First-principles data

- Al2O3 on As-terminated GaAs(001), As atom (bonded to 1 Al at 2.41 Å, 2 Ga at 2.51 to 2.53 Å and 1 As at 2.53 Å; 1.1 Å into the GaAs from the interface) in a stack: hybrid DFT (HSE06) (remark: one small model of the interface) ground-state intrinsic atomic orbital charge q_IAO of As -0.12 e
- Al2O3 on cation-terminated In0.5Ga0.5As(001), As atom (bonded to 2 Ga at 2.48 Å and 2 In at 2.62 to 2.63 Å; 7.9 Å into the In0.5Ga0.5As from the interface) in a stack: hybrid DFT (HSE06) (remark: one small model of the interface; the alloy is an ordered stand-in) ground-state intrinsic atomic orbital charge q_IAO of As -0.17 e